## HgNa2Se2(110) slab (No. 139), film thickness 9.0 Å
HSE06 results
nearest-neighbor distance averaged over all atoms: 2.645 Å
slab thickness between the outermost nuclei: 6.239 Å
smallest interatomic separation: 2.435 Å

## WC-type ZrSe(11-20) slab, film thickness 15.9 Å
r2SCAN results
nearest-neighbor distance averaged over all atoms: 2.722 Å
slab thickness between the outermost nuclei: 14.77 Å
smallest interatomic separation: 2.672 Å

## Al4Cr(001) slab (No. 87), film thickness 10.3 Å
PBEsol results
remark: doubtful
nearest-neighbor distance averaged over all atoms: 2.635 Å
slab thickness between the outermost nuclei: 8.842 Å
smallest interatomic separation: 2.615 Å

## InNiMg(100) slab (No. 62), film thickness 8.5 Å
r2SCAN results
nearest-neighbor distance averaged over all atoms: 2.544 Å
slab thickness between the outermost nuclei: 6.896 Å
smallest interatomic separation: 2.461 Å

## In4GaAsSb4 (R3m), (11-20) surface, 6.7 Å film
r2SCAN results
nearest-neighbor distance averaged over all atoms: 2.719 Å
slab thickness between the outermost nuclei: 5.221 Å
smallest interatomic separation: 2.615 Å

## NbRuP (Pnma), (001) surface, 3.6 Å film
r2SCAN results
nearest-neighbor distance averaged over all atoms: 2.373 Å
slab thickness between the outermost nuclei: 1.998 Å
smallest interatomic separation: 2.266 Å

## FeCr2S4 (C2/m), (001) surface, 15.3 Å film
r2SCAN results
nearest-neighbor distance averaged over all atoms: 2.269 Å
slab thickness between the outermost nuclei: 15.63 Å
smallest interatomic separation: 2.221 Å

## CaScSe2 (P4/mmm), (110) surface, 8.4 Å film
r2SCAN results
nearest-neighbor distance averaged over all atoms: 2.770 Å
slab thickness between the outermost nuclei: 5.979 Å
smallest interatomic separation: 2.561 Å

## Zn3BeSeTe3(010) slab (No. 8), film thickness 10.3 Å
HSE06 results
nearest-neighbor distance averaged over all atoms: 2.442 Å
slab thickness between the outermost nuclei: 9.026 Å
smallest interatomic separation: 2.151 Å

## HfTi4C5 (I4/mmm), (110) surface, 4.4 Å film
r2SCAN results
nearest-neighbor distance averaged over all atoms: 2.089 Å
slab thickness between the outermost nuclei: 2.257 Å
smallest interatomic separation: 2.051 Å

## Al2IrTi(100) slab (No. 119), film thickness 5.8 Å
r2SCAN results
nearest-neighbor distance averaged over all atoms: 2.622 Å
slab thickness between the outermost nuclei: 4.111 Å
smallest interatomic separation: 2.532 Å

## BaZnBiSb (I4/mmm), (100) surface, 11.3 Å film
PBEsol results
nearest-neighbor distance averaged over all atoms: 2.992 Å
slab thickness between the outermost nuclei: 9.438 Å
smallest interatomic separation: 2.611 Å

## Sn3Cr12Si (No. 202)
r2SCAN results
remark: doubtful
nearest-neighbor distance averaged over all atoms: 2.318 Å

## AlGa2MgCa(100) slab (No. 119), film thickness 6.4 Å
r2SCAN results
nearest-neighbor distance averaged over all atoms: 2.678 Å
slab thickness between the outermost nuclei: 4.490 Å
smallest interatomic separation: 2.471 Å

## Sn2Si7C(11-20) slab (No. 160), film thickness 7.7 Å
r2SCAN results
nearest-neighbor distance averaged over all atoms: 2.231 Å
slab thickness between the outermost nuclei: 7.377 Å
smallest interatomic separation: 1.774 Å

## Ca2AuGa (Amm2), (010) surface, 8.2 Å film
r2SCAN results
nearest-neighbor distance averaged over all atoms: 2.809 Å
slab thickness between the outermost nuclei: 6.298 Å
smallest interatomic separation: 2.512 Å